Task: estimate the r2SCAN+rVV10 shifted to the HSE06 gap result for Cs4FeSe4 (P42/nmc).
Answer: static index of refraction (electronic only) 2.57, high-frequency dielectric constant 6.61, n at 589 nm 2.55, optical anisotropy Δn in the long-wavelength limit 0.360, 589 nm birefringence 0.919 and direct absorption edge (α = 1 μm⁻¹) 0.55 eV

Q: What does r2SCAN+rVV10 shifted to the HSE06 gap give for CsCl5 (C2/m)?
A: The static index of refraction (electronic only) is 2.00, the high-frequency dielectric constant is 4.02, the n at 589 nm is 2.13, the optical anisotropy Δn in the long-wavelength limit is 0.760, the 589 nm birefringence is 0.960 and the νd is 10.